crystal  symmetry  system  method  remark  result
4H-carborundum  -  interstitial silicon, 4H polytype, charge +3, spin 1/2, about C3v symmetry, nucleus: Si with 3 C at 1.83 Å and 6 Si at 2.36 to 2.37 Å, part of the defect and with the most spin  HSE  this charge is never the stable one  net spin on the atom (in its Voronoi cell) 0.344 electrons; net s spin on the atom (in its PAW sphere) 0.114 electrons; net p spin on the atom (in its PAW sphere) 0.120 electrons; net d spin on the atom (in its PAW sphere) 0.009 electrons
α-quartz silicon(IV) oxide  P3_221  carbon incorporated on the silicon sublattice paired with carbon incorporated on the silicon sublattice, charge +1, spin 1/2, about C1 symmetry, nucleus: Si with 4 O at 1.60 to 1.66 Å, 1.66 Å from the atom with the most spin  r2SCAN on HSE06 geometries  -  net spin on the atom (in its Voronoi cell) -0.004 electrons
diamond cubic elemental silicon  Fd-3m  substitutional aluminum impurity paired with an iron interstitial defect, charge 0, spin 3/2, about Cs symmetry, nucleus: Si with 4 Si at 2.36 to 2.42 Å and 1 Fe at 2.72 Å, 2.72 Å from the atom with the most spin, mean of 2 alike  PBEsol on HSE06 geometries  -  net spin on the atom (in its Voronoi cell) 0.016 electrons
beta-trisilicon tetranitride  -  magnesium incorporated on the silicon sublattice paired with oxygen incorporated on the nitrogen sublattice, charge +1, spin 1, on the N site with 3 Si at a mean 1.74 Å, about C1 symmetry, nucleus: Si with 4 N at 1.71 to 1.74 Å, 4.12 Å from the atom with the most spin  PBEsol on HSE06 geometries  -  net spin on the atom (in its Voronoi cell) 0.001 electrons
monoclinic HfO2  P21/c  Fe on Hf's site, charge +1, spin 5/2, about C1 symmetry, nucleus: Hf with 7 O at 2.04 to 2.25 Å, 3.13 Å from the atom with the most spin  HSE  -  net spin on the atom (in its Voronoi cell) 0.001 electrons; net d spin on the atom (in its PAW sphere) -0.001 electrons